First-principles data

We ran RPBE//r²SCAN+rVV10 on the reaction GeH4(g) → GeH3* + H* (dissociative adsorption) at the two atoms of one dimer (bare As and bare As) on β phase of the clean GaAs(001)-c(4×4) surface (site: central dimer of a block, cell area: 1.28 nm²) (remark: not checked against measurements; other bonds change too) and found that its reaction energy ΔE, separated reactants → product is 1.10 eV.